Computed values

Cm$_2$O$_2$S in No. 164 was studied in r²SCAN, where its m$_e$* (∥ ab) equals 1.2 m_0 and its electron effective mass along [001] equals 0.91 m_0.

Within r2SCAN shifted to the HSE06 gap, Ca$_6$AsP$_2$N in No. 14 is found to have a calculated absorption onset relative to the band gap of 0.19 eV, a direct-transition absorption onset at α = 10 × 10⁴ cm⁻¹ of 2.41 eV, an α$_{direct}$ at λ = 589 nm of 1.3 per μm and a theoretical maximum power conversion efficiency of a 0.5 μm thick solar cell from direct absorption of 20.6 %.

C18H8BrClF2O3 in P-1 was studied in r2SCAN+rVV10 shifted to the HSE06 gap, where its refractive index n at 46° from [010] (λ = 589 nm) equals 1.76, its index of refraction at 589 nm almost perpendicular to the ab-plane equals 1.98 and its refractive index at 589 nm for light polarized at 26° to a equals 2.11.

Within r2SCAN+rVV10 shifted to the HSE06 gap, CsYSeS in No. 164 is found to have a RI (long-wavelength limit) of 2.22, an electronic dielectric constant of 4.93, a refractive index at 589 nm of 2.34, a long-wavelength birefringence of 0.049, a 589 nm birefringence of 0.066 and an Abbe value of 13.